Calculated properties

Task: estimate the transition-state theory on r2SCAN+rVV10 result for the etch step Cl2(g) → Cl (held as an anion, near the surface but with no covalent bond to it) + Cl (on the site's own Si and its neighbour Si), with the surface's Si-Si (the named bond) parted (the first reaction of Cl2 near the Si-Si dimer bond of (*Si)2(*SiCl)SiCl; biaxially strained by -2%) on Cl/Si(100)-(2×1) with Cl-Si-Si-Cl dimers (cell area 1.14 nm²) (remark: this method missed its lab check on barriers; another bond may react more easily).
Answer: log10 of the forward rate per vacant site (s⁻¹) from the gas at a reactant partial pressure of 1 Torr and 25 °C -7.4, log10 of the forward rate per vacant site (s⁻¹) from the gas at a reactant partial pressure of 1 Torr and 250 °C -3.2, log10 of the forward rate per vacant site (s⁻¹) from the gas at a reactant partial pressure of 1 Torr and 600 °C -0.8, log10 of the elementary-step rate constant in s⁻¹ from the adsorbed state at T = 25 °C -0.4 and log10 of the elementary-step rate constant in s⁻¹ from the adsorbed state at T = 250 °C 4.7

Task: estimate the transition-state theory on HSE06-D3(BJ)//r2SCAN+rVV10 result for the etch step (*O)2SiF2 + Cl2(g) → (*O)SiClF2 + *OCl (Cl2 breaking the Si-O back bond; once the site has reacted with 1 HF) on amorphous SiO₂ surface with an F coverage of 4.1 nm⁻² (Si site, starting bonds (Å): F 1.56, F 1.57, O 1.60, O 1.60, cell 1.45 nm²) (remark: r2SCAN+rVV10 missed its lab check on barriers; a lower path may exist; one patch of a glass that a learned potential made; one site of one small amorphous model; the surface is metastable, as it has a lower form).
Answer: base-10 logarithm of the forward rate per unoccupied site in s⁻¹, from the gas at 1 Torr, 25 °C -54.8, base-10 logarithm of the forward rate per unoccupied site in s⁻¹, from the gas at 1 Torr, 250 °C -30.7, base-10 logarithm of the forward rate per unoccupied site in s⁻¹, from the gas at 1 Torr, 600 °C -17.8, log10 k_ads→TS (s⁻¹) at 25 °C, adsorbed state as reactant -49.4, log10 k_ads→TS (s⁻¹) at 250 °C, adsorbed state as reactant -23.5 and log10 k_ads→TS (s⁻¹) at 600 °C, adsorbed state as reactant -9.7

Q: What does transition-state theory on rev-vdW-DF2//r2SCAN+rVV10 give for the etch step (*Ge)(*GeF)2GeF + MeOH(g) → (*Ge)(*GeF)2Ge(OCH3) + HF(g) (MeOH replacing F) on Ge(110) with every top Ge atom bearing a single F (1.36 nm² supercell) (remark: r2SCAN+rVV10 missed its lab check on barriers; the products lie above the transition state)?
A: The base-10 logarithm of the forward rate per unoccupied site in s⁻¹, from the gas at 1 Torr, 25 °C is 3.4, the base-10 logarithm of the forward rate per unoccupied site in s⁻¹, from the gas at 1 Torr, 250 °C is 2.3, the base-10 logarithm of the forward rate per unoccupied site in s⁻¹, from the gas at 1 Torr, 600 °C is 1.9, the log10 k_ads→TS (s⁻¹) at 25 °C, adsorbed state as reactant is 4.8, the log10 k_ads→TS (s⁻¹) at 250 °C, adsorbed state as reactant is 7.9 and the log10 k_ads→TS (s⁻¹) at 600 °C, adsorbed state as reactant is 9.6.

Q: What does transition-state theory on rev-vdW-DF2//r2SCAN+rVV10 give for the reaction N-Ta(NtBu)(NEt2)2* + N2H4 → N-Ta(NtBu)(NEt2)(NHNH2)* + HNEt2 (co-reactant's ligand exchange; following N-H* + Ta(NtBu)(NEt2)3 → N-Ta(NtBu)(NEt2)2* + HNEt2; the grafted Ta is bonded to one NH of the surface) on β-Si3N4(0001) with 6.0 NH2 and 6.0 NH per nm² (1.50 nm² cell) (remark: r2SCAN+rVV10 missed its lab check on barriers; a higher saddle may lie on the way)?
A: The log10 of the gas-surface reaction rate per available site (s⁻¹) at a reactant partial pressure of 1 Torr and 100 °C is -4.9, the log10 of the gas-surface reaction rate per available site (s⁻¹) at a reactant partial pressure of 1 Torr and 200 °C is -3.7, the log10 of the gas-surface reaction rate per available site (s⁻¹) at a reactant partial pressure of 1 Torr and 300 °C is -2.8, the log10 of the gas-surface reaction rate per available site (s⁻¹) at a reactant partial pressure of 1 Torr and 400 °C is -2.2, the log10 surface reaction rate constant (s⁻¹, from the adsorbed state, 100 °C) is 0.3 and the log10 surface reaction rate constant (s⁻¹, from the adsorbed state, 200 °C) is 2.7.

Task: estimate the transition-state theory on r2SCAN+rVV10 result for the reaction Zn(C2H5)2(g) + H* → ZnC2H5* + C2H6(g) (exchange with a surface group; the molecule's C atom bonds to the surface group's H atom, and the rest of the molecule stays on the surface) at a surface N adatom on InN(0001)-(2×2):H with N adatoms (1.30 nm² supercell) (remark: not checked against measurements; a barrierless path may exist; a higher saddle may lie on the way).
Answer: log10 of the rate in s⁻¹ per unoccupied site for gas-phase reactant at 1 Torr crossing the barrier at 400 °C 1.0, log10 of the rate in s⁻¹ per unoccupied site for gas-phase reactant at 1 Torr crossing the barrier at 550 °C 0.9, log10 of the rate in s⁻¹ per unoccupied site for gas-phase reactant at 1 Torr crossing the barrier at 700 °C 0.9, log10 of the rate coefficient in s⁻¹ for the barrier crossing out of an intermediate at 400 °C 1.2, log10 of the rate coefficient in s⁻¹ for the barrier crossing out of an intermediate at 550 °C 3.4 and log10 of the rate coefficient in s⁻¹ for the barrier crossing out of an intermediate at 700 °C 4.9